Simulation summary

* adsorbate-free Pt (111) facet, surface Pt atom (bonded to 9 Pt, and to Ti of the adsorbate; 0.2 Å above the adsorbate-free surface's top heavy atom) beside the adsorbed product of the step Ti(NMe2)4 → Ti(NMe2)3* + NMe2*, adsorption density 0.94 nm⁻²: PBEsol ΔSCF on r²SCAN+rVV10 geometries (remark: its lab check passed, but had no case like this; the program warned about the relaxation's electronic state; the product may have lower forms) BE(Pt 4f7/2) relative to the Fermi edge with single-line experimental calibration 71.28 eV, ΔEB(Pt 4f7/2) relative to the substrate line 0.22 eV